According to r2SCAN, Sr₂In₁₇ (#166) has a Sr 4d partial density of states at the Fermi level per eV per Sr atom of 0.28, an In 5s partial density of states at the Fermi level per eV per In atom of 0.085 and an In 5p partial density of states at the Fermi level per eV per In atom of 0.29. According to r2SCAN, Sc2TaCo5B2 (P4/mbm) has a Sc 3d partial density of states at the Fermi level per eV per Sc atom of 0.21, a Ta 5d partial density of states at the Fermi level per eV per Ta atom of 0.35, a Co 3d partial density of states at the Fermi level per eV per Co atom of 0.29 and a B 2p partial density of states at the Fermi level per eV per B atom of 0.13. At the r2SCAN level, Ca₂Zn₄Al₃ (#64) shows a Ca 3d partial density of states at the Fermi level per eV per Ca atom of 0.43, a Zn 3d partial density of states at the Fermi level per eV per Zn atom of 0.012 and an Al 3p partial density of states at the Fermi level per eV per Al atom of 0.40. At the r²SCAN+rVV10 level, LaMgSb₂ (#129) shows a La 5d partial density of states at the Fermi level per eV per La atom of 0.66, a La 4f partial density of states at the Fermi level per eV per La atom of 0.090, a Sb 5s partial density of states at the Fermi level per eV per Sb atom of 0.021 and a Sb 5p partial density of states at the Fermi level per eV per Sb atom of 0.17. According to r2SCAN, LaPd2Ga3 (P6/mmm) has a La 5d partial density of states at the Fermi level per eV per La atom of 0.57, a La 4f partial density of states at the Fermi level per eV per La atom of 0.079, a Pd 4d partial density of states at the Fermi level per eV per Pd atom of 0.19, a Ga 4s partial density of states at the Fermi level per eV per Ga atom of 0.029 and a Ga 4p partial density of states at the Fermi level per eV per Ga atom of 0.34. At the r2SCAN level, LaNi₂GaSn (#129) shows a Sn 5p partial density of states at the Fermi level per eV per Sn atom of 0.61. At the r2SCAN level, Hf₅N₂ (#15) shows a Hf 5d partial density of states at the Fermi level per eV per Hf atom of 0.67 and a N 2p partial density of states at the Fermi level per eV per N atom of 0.11. According to r²SCAN+U, Ag₃NpI₂Br₆ (#12) has an Ag 4d partial density of states at the Fermi level per eV per Ag atom of 0.50, a Np 6d partial density of states at the Fermi level per eV per Np atom of 0.10, a Np 5f partial density of states at the Fermi level per eV per Np atom of 0.13, an I 5p partial density of states at the Fermi level per eV per I atom of 1.16 and a Br 4p partial density of states at the Fermi level per eV per Br atom of 0.24. At the r2SCAN level, Nb₄Pd₄Pt₃ (#12) shows a Nb 4d partial density of states at the Fermi level per eV per Nb atom of 0.85, a Pd 4d partial density of states at the Fermi level per eV per Pd atom of 0.22 and a Pt 5d partial density of states at the Fermi level per eV per Pt atom of 0.28. According to r2SCAN, Y₄NiZn₃ (#123) has an Y 4d partial density of states at the Fermi level per eV per Y atom of 1.01, a Ni 3d partial density of states at the Fermi level per eV per Ni atom of 0.37 and a Zn 3d partial density of states at the Fermi level per eV per Zn atom of 0.019. At the r2SCAN level, Y₂RuAuC (#123) shows an Y 4d partial density of states at the Fermi level per eV per Y atom of 0.47, a Ru 4d partial density of states at the Fermi level per eV per Ru atom of 0.59, an Au 5d partial density of states at the Fermi level per eV per Au atom of 0.097 and a C 2p partial density of states at the Fermi level per eV per C atom of 0.18. According to r2SCAN, NbMnB₄ (#55) has a Nb 4d partial density of states at the Fermi level per eV per Nb atom of 0.66, a Mn 3d partial density of states at the Fermi level per eV per Mn atom of 0.76 and a B 2p partial density of states at the Fermi level per eV per B atom of 0.083.